HfSnS2Se2, sheet, +0.5% uniaxial strain along a shortest lattice vector / PBEsol / E(ε) − E(0) 0.152 meV per atom / σ$_{2D}$ (uniaxial, tensile positive) 0.327 N/m
8H-SiC, -1.5% strain applied along the [11-20] axis / MACE-MPA-0+D3(BJ) (machine-learned potential) / E(ε) − E(0) 3.021 meV per atom / uniaxial tensile stress (negative in compression) -6.280 GPa
cubic SrTiO$_3$ (#221), (111) plane strained biaxially by -2% / PBEsol / E(ε) − E(0) 11.90 meV per atom / ⟨σ$_∥$⟩ (tension positive) -7.979 GPa
monoclinic Ga$_2$Al$_2$GeO$_8$ (#12), +1% strain applied along the [001] axis / PBEsol / E(ε) − E(0) 0.792 meV per atom / uniaxial tensile stress (negative in compression) 2.571 GPa
tetragonal LaYV$_2$O$_8$ (#119), strained +2.25% in shear between [110] and [001] / PET-MAD-S 1.6 (machine-learned potential) / E(ε) − E(0) 0.872 meV per atom / shear stress component 0.875 GPa
rhombohedral ZnSiO$_3$ (#155), under biaxial strain of +2% in the (0001) plane, other dimensions fixed / SevenNet-l3i5 (machine-learned potential) / E(ε) − E(0) 11.18 meV per atom / ⟨σ$_∥$⟩ (tension positive) 9.349 GPa
orthorhombic SiGe (#40), -2% strain applied along the [010] axis / PBE / E(ε) − E(0) 2.765 meV per atom / uniaxial tensile stress (negative in compression) -1.974 GPa
orthorhombic NaO (#71), (010) plane strained biaxially by -2.4% / PET-MAD-S 1.6+D3(BJ) (machine-learned potential) / E(ε) − E(0) 5.297 meV per atom / ⟨σ$_∥$⟩ (tension positive) -2.904 GPa
hexagonal SiO$_2$ (#180), +1% strain applied along the [1-100] axis / MACE-MPA-0 (machine-learned potential) / E(ε) − E(0) 0.572 meV per atom / uniaxial tensile stress (negative in compression) 1.318 GPa
W$_3$S$_4$Se$_2$, isolated sheet, uniaxial strain of +3% parallel to the shortest primitive vector / Stillinger-Weber (force field) / E(ε) − E(0) 9.599 meV per atom / σ$_{2D}$ (uniaxial, tensile positive) 3.432 N/m
monoclinic CoNi$_3$GeSi$_3$ (#6), (001) plane strained biaxially by +1% / MACE-MPA-0 (machine-learned potential) / E(ε) − E(0) 1.884 meV per atom / ⟨σ$_∥$⟩ (tension positive) 2.393 GPa
La2S3 (Pnma), +1% biaxial strain in the (001) plane / PBE / E(ε) − E(0) 1.914 meV per atom / ⟨σ$_∥$⟩ (tension positive) 1.189 GPa
trigonal InAlPAs (#156), (0001) plane strained biaxially by -1.6% / revPBE+D3(BJ) / E(ε) − E(0) 5.783 meV per atom / ⟨σ$_∥$⟩ (tension positive) -2.523 GPa
orthorhombic TiNbGe$_2$Si$_2$ (#22), +2% strain applied along the [010] axis / PET-MAD-S 1.6 (machine-learned potential) / E(ε) − E(0) 3.773 meV per atom / uniaxial tensile stress (negative in compression) 3.831 GPa
trigonal SnSi$_7$C$_8$ (#156), strained +3% in shear between [0001] and [1-100] / GFN1-xTB (tight binding) / E(ε) − E(0) 3.225 meV per atom / shear stress component 2.996 GPa
tetragonal Fe$_2$Co$_3$Ni$_3$ (#115), (001) plane strained biaxially by -3% / MEAM (force field) / E(ε) − E(0) 18.88 meV per atom / ⟨σ$_∥$⟩ (tension positive) -9.430 GPa